With SevenNet-0 (machine-learned potential), we obtain for AgPbCl3 in Pm a volume of 34.0 Å³ per atom.

With DFT-r2SCAN, we obtain for InGaCdO4 in R3m, rhombohedral (in the unit cell of InGaZnO4) (remark: without LO-TO splitting) a highest zone-center phonon of 735 cm⁻¹.